Computed values

surface step H2O2* + Cl* → OOH* + HCl* on the (0001) face of cobalt | RPBE//rev-vdW-DF2 (remark: only an estimate, as no saddle converged; a reactant or product has no intact minimum) | activation energy Ea (reference: reactants adsorbed separately): 1.50 eV
PtAl2 (platinum dialuminide) (Fm-3m, #225), CaF2-type, under pure shear stress on (110) along [1-10] | r²SCAN (remark: past the first instability in r2SCAN) | shortest interatomic distance d(Al–Al) at the highest stress for pairs that were neighbours before straining: 2.5 Å | longest Al–Al bond length at peak stress (bonds as defined in the unstrained crystal): 3.69 Å | smallest platinum–aluminum separation at maximum stress between atoms that were neighbours at zero strain: 2.55 Å | maximum Pt–Al bond length at peak stress (bonds as defined in the unstrained crystal): 2.73 Å
F-bearing amorphous Al2O3, rearranged, one impact of a neutral 50 eV Ar atom, normal incidence, aimed 0.1 Å from the highest Al atom, on a line passing 0.84 Å from an F 1.3 Å above the top and 0.10 Å from an Al at the top, slab at 0 K, depths below the host's highest atom, negative above it | r2SCAN molecular dynamics (remark: one trajectory, not a mean; a learned potential made the glass) | E_kin of the slab at 0.8 fs: 0.00 eV | E_kin of the slab at 5 fs: 0.00 eV | E_kin of the slab at 9.2 fs: 0.03 eV | E_kin of the slab at 13.4 fs: 1.42 eV | E_kin of the slab at 19 fs: 14.98 eV | E_kin of the slab at 25.6 fs: 25.12 eV
In-Zn-O in the amorphous phase (In:Zn at. ratio 5:1), O atom (bonded to 3 In and 1 Zn; 3.85 Å from the defect) at interstitial H (charge -1; as H on metal; nearest metals In at 1.8 Å, In at 2.2 Å, In at 2.8 Å, In at 3.0 Å and In at 3.3 Å) | r²SCAN (remark: not checked against measurements; a learned potential made the glass; the structure isn't a minimum in HSE06; usually not the lowest form at this charge; without the cell's charged background, about 0.2 eV higher per unit of positive charge; with the core hole its sign may differ) | initial-state O 1s core-level binding energy shift relative to the O average in the defect-free film: -0.07 eV | initial-state oxygen 1s core-electron binding energy minus that of the same atom without the defect: -0.07 eV
cubic boron monoarsenide, vacancy-C pair (v_B–C_As), charge 0, C3v symmetry, local vibrational mode: the highest of 5, 2-fold degenerate | r²SCAN (remark: a nearby empty level may soften the modes too much; another spin is lower in r2SCAN) | harmonic wavenumber: 883 cm⁻¹ | ω_harm (64-site cell, 1 k-point): 905 cm⁻¹ | vibrational frequency in the harmonic approximation with the defect's C labelled as ¹³C rather than ¹²C: 863 cm⁻¹
the reaction HI* → H* + I* on Al/Ni-terminated NiAl(110) precovered with 7.5 I per nm², 0.94 nm² cell | r2SCAN+rVV10//rev-vdW-DF2 (remark: not checked against measurements; the layer rearranges into a higher form than its reference, and a lower one may exist) | reaction energy relative to isolated adsorbed species, without coadsorbate interactions: -0.22 eV
interstitial N atom in the vicinity of the SiO2/Si3N4 interface, 3.1 Å into amorphous Si3N4 from interface 1, bonded to 1 N + 2 Si at charge +1 and to 3 Si at charge -3 | HSE06 (remark: one site in one model; this method missed its lab check; includes rebonding) | optical (vertical) transition level ε_opt(0→-1) with respect to the valence band maximum of amorphous Si3N4: 3.72 eV | Franck-Condon shift in the final state of the 0 → -1 charge transition: 2.15 eV | optical (vertical) transition level ε_opt(-1→0) with respect to the valence band maximum of amorphous Si3N4: 0.21 eV | Franck-Condon shift in the final state of the -1 → 0 charge transition: 1.36 eV | offset ΔQ of the potential energy minima in the configuration coordinate diagram, 0/-1: 9.9 amu^½ Å
TaSi2 (tantalum disilicide) (P6_222, #180), vacancy-assisted K migration, substitutional on the Si site, paired with V_Si | r²SCAN (remark: this method missed its lab check) | diffusion activation energy at constant vacancy concentration: 0.46 eV
isolated slab with 6 metal-atom layers built from bulk P21/c Hf0.5Zr0.5O2 in the (-111) orientation, 2×1 lateral cell, Hf and Zr alternating plane by plane, bare surfaces, 2 La on Hf sites and 1 O vacancy per 88 Å² cell, dopants in the middle layers | LDA on r2SCAN+rVV10 geometries (remark: not checked against measurements) | E_sol (from h-La2O3, releasing m-HfO2): 0.920 eV per La | vacuum-level step change abs(ΔE_vac(doped) − ΔE_vac(undoped)): 0.31 eV
interstitial B hopping along the Σ3 (112)[1-10] symmetric tilt grain boundary in RuAl with the CsCl structure | PBEsol (remark: not checked against measurements) | migration barrier Em, [1-10] direction: 1.87 eV | migration barrier Em, [11-1] direction: 2.56 eV | lowest activation energy for migration along the boundary minus that in the bulk: 0.50 eV | migration barrier in the easiest direction minus the bulk's, plus the segregation energy: -0.86 eV
In2SSe bilayer of GaSe-type layers in AbbA BccB stacking, the lower layer Se-In-In-S and the upper S-In-In-Se from the bottom, stacking order: bottom → top, anions: uppercase | HSE06 on r2SCAN+rVV10 geometries (remark: not checked against measurements) | highest valence-band energy minus the top-side vacuum energy, at 0.11 of the way from the Γ point to the K point: -6.307 eV | layer-resolved VBM weight (layer 1, numbered bottom to top): 53 % | layer-resolved VBM weight (layer 2, numbered bottom to top): 47 % | CBM at Γ vs. vacuum (top surface): -4.215 eV | CBM weight on layer 1 from the bottom: 45 % | CBM weight on layer 2 from the bottom: 55 %
H_1 on Mg(0001) | PBEsol (remark: the same calculation in r2SCAN+rVV10 missed its lab check on barriers) | lowest hopping diffusion barrier: 0.181 eV
dissociation of adsorbed H2 into 2 H adatoms on Ru(0001) with NH preadsorbed at 9.8 nm⁻², simulation cell of 1.02 nm² in the surface plane | harmonic transition-state theory on optB88-vdW//rev-vdW-DF2 (remark: the same calculation in rev-vdW-DF2 missed its lab check on clean surfaces' barriers; the layer rearranges into a higher form than its reference, and a lower one may exist; getting through the layer probably has a higher barrier) | log10 kf(200 °C) in s⁻¹: 8.9 | log10 kf(300 °C) in s⁻¹: 9.3 | log10 kf(400 °C) in s⁻¹: 9.5 | 300 °C reverse rate constant per site at unit coverages, log10(k/s⁻¹): 10.4 | common logarithm of the reaction probability per surface collision from the gas phase at 300 °C, layer blocking not included: -3.1
In-Zn-O in the amorphous phase (In:Zn at. ratio 1:3), In atom (bonded to 5 O and 1 H; to 6 O without the defect; 2.34 Å from the defect) at an O vacancy holding one H (charge +1; as H on metal; the missing O was bonded to 1 In and 3 Zn; nearest metals Zn at 1.8 Å, Zn at 2.0 Å, In at 2.4 Å, Zn at 2.5 Å and Zn at 3.0 Å) | r²SCAN (remark: not checked against measurements; a learned potential made the glass; without the cell's charged background, about 0.2 eV higher per unit of positive charge; with the core hole its sign may differ) | initial-state In 1s core-level binding energy shift relative to the In average in the defect-free film: 0.41 eV | initial-state indium 1s core-electron binding energy minus that of the same atom without the defect: 0.41 eV
(0001)-oriented hexagonal La2O3 with a hydroxylated surface carrying 10.0 OH sites per nm², N atom (in C6H6N; bonded to H and C, and to 2 La of the surface) of the adsorbed product of the step OH* + aniline → NHPh* + H2O, adsorbed at an areal density of 0.83/nm² | HSE06 ΔSCF on r2SCAN+rVV10 geometries (remark: not checked against measurements; one of several forms of this termination; the surface is metastable, as it has a lower form; the product may have lower forms; a little less sure, as it converged slowly) | ΔBE(N 1s) vs. N bonded to 2 H and C in C6H5NH2(g): -4.49 eV
CdSe:Cl (wurtzite, P63mc) with Cl_Se on 6.25% of the Se sublattice, 1.1×10²¹ cm⁻³, regular array of uncharged dopant atoms, r2SCAN+rVV10-optimized cell of the undoped host, spin-orbit effects omitted | HSE06 on r2SCAN geometries (remark: not checked against measurements) | number of free electrons donated by each dopant atom: 1 | theoretical forbidden energy gap of the dopant-free host: 1.565 eV
In-Ga-O in the amorphous phase (In:Ga at. ratio 1:2), O atom (bonded to 1 In and 2 Ga; 3.75 Å from the defect) at interstitial H (charge -1; as a hydroxyl; nearest metals Ga at 2.4 Å, Ga at 2.4 Å, Ga at 2.5 Å, Ga at 2.7 Å and In at 2.9 Å) | r²SCAN (remark: such values missed their lab check; a learned potential made the glass; metals trap two of the electrons, and in HSE06 such forms are almost never as stable as charge +1; includes a lasting rearrangement of the glass) | nuclear quadrupole coupling constant C_Q of ¹⁷O: 4.53 MHz | asymmetry parameter of the nuclear quadrupole interaction: 0.27
non-crystalline In–Ga–Zn oxide with [In]:[Ga]:[Zn] = 1:3:6, Zn atom (bonded to 4 O; 3.14 Å from the defect) at interstitial H (charge -1; as a hydroxyl; nearest metals Ga at 2.5 Å, Zn at 2.5 Å, In at 3.0 Å, In at 3.0 Å and Ga at 3.0 Å) | r²SCAN (remark: not checked against measurements; a learned potential made the glass; it may ionize in a larger cell; metals trap two of the electrons, and in HSE06 such forms are almost never as stable as charge +1; without the cell's charged background, about 0.2 eV higher per unit of positive charge; with the core hole its sign may differ) | initial-state Zn 1s core-level binding energy shift relative to the Zn average in the defect-free film: -0.47 eV | initial-state zinc 1s core-electron binding energy minus that of the same atom without the defect: -0.01 eV
gaseous Ir(allyl)(CO)2, name: (allyl)dicarbonyliridium | binary-encounter-Bethe (BEB) theory on G0W0 levels//ωB97X-D3(BJ) (remark: not checked against measurements) | electron-impact ionization rate constant (Maxwellian EEDF, Te = 2 eV): 9.7e-16 m³/s | electron-impact ionization rate constant (Maxwellian EEDF, Te = 3 eV): 6.1e-15 m³/s | electron-impact ionization rate constant (Maxwellian EEDF, Te = 5 eV): 3.3e-14 m³/s | electron-impact ionization rate constant (Maxwellian EEDF, Te = 10 eV): 1.5e-13 m³/s
YAG (Y3Al5O12) (Ia-3d), Cu on Y's site | r²SCAN (remark: this charge state isn't settled) | shortest Cu–O bond length, q = -1: 1.94 Å | distance of the Cu atom from the lattice site, charge -1: 0.78 Å | shortest Cu–O bond length, q = -2: 2.08 Å | distance of the Cu atom from the lattice site, charge -2: 0.54 Å
hydroxylated (0001) surface of wurtzite ZnO with 5.6 bridging OH groups per nm², surface O atom (bonded to Zn, and to Si of the adsorbate; accepting an H bond from O; 0.7 Å above the adsorbate-free surface's top heavy atom) beside reacted SiHMe3 (split into C3H9Si (on O) and H (on Zn)), adsorbed at an areal density of 0.92/nm² | r2SCAN+rVV10 (remark: the slab has an unscreened polarization field; other products may be lower) | length of the O–Zn bond: 1.94 Å | length of the O-Si bond to the adsorbed species: 1.63 Å | H···A contact length of the accepted hydrogen bond (D = O): 1.65 Å
Ta_Hf–V_S complex in free-standing monolayer 1T-HfS2 | HSE06 (remark: a further charge may be stable) | stable charge state at midgap Fermi level: 2 e | upper limit of the stable charge-state range: 2 e | stable charge state, min.: 0.00 e
CoAl (cobalt monoaluminide) (Pm-3m, #221), [100] compression with full transverse and shear relaxation | r²SCAN (remark: run without spin, though a magnetic state lies lower at the highest stress; past the first instability in r2SCAN) | energy increase ΔE over the unstrained state at 20% compressive strain: 742.8 meV/atom | energy increase ΔE over the unstrained state at 22% compressive strain: 940.4 meV/atom | energy increase ΔE over the unstrained state at 24% compressive strain: 1165.6 meV/atom | energy increase ΔE over the unstrained state at 26% compressive strain: 1425.7 meV/atom | energy increase ΔE over the unstrained state at 28% compressive strain: 1728.9 meV/atom | energy increase ΔE over the unstrained state at 30% compressive strain: 2086.8 meV/atom
NbSi2 (niobium disilicide) (P6_222, #180), vacancy-assisted W migration, substitutional on the Nb site, paired with V_Nb | optB86b-vdW on r2SCAN geometries (remark: not checked against measurements) | binding energy of the solute–vacancy pair (positive values mean binding): 0.20 eV